DFT results

Task: estimate the MACE-MPA-0 (machine-learned potential) result for SnZnN2 in R-3m (remark: doubtful: the cell is unstable against strain in DFT).
Answer: elastic constant C11 276.5 GPa, elastic constant C12 113.3 GPa, elastic constant C13 72.09 GPa, elastic constant C33 273.8 GPa and elastic constant C44 1.72 GPa